Calculated properties

Task: estimate the MACE-MPA-0 (machine-learned potential) result for Sr4Hg5La in P4/mmm (remark: without LO-TO splitting).
Answer: highest Γ-point phonon frequency 98 cm^-1